When Fe3Pd3Mn2 [Pmmm] (-1.6% biaxial strain in the (001) plane) is calculated with PET-OMat-S (machine-learned potential) (remark: not the ground state), the average volume per atom is 14 Å3/atom.